First-principles data

chalcopyrite CdSnAs2 (I-42d), +1.6% biaxial strain in the (110) plane, other dimensions held / HSE06 / elastic strain energy: 5.388 meV per atom / ⟨σ_∥⟩ (tension positive): 1.969 GPa
W (Im-3m, cubic), +1.5% uniaxial strain along [110] / PET-MAD-S 1.6 (machine-learned potential) / elastic strain energy: 3.296 meV per atom / axial stress under uniaxial loading (tensile positive): 4.524 GPa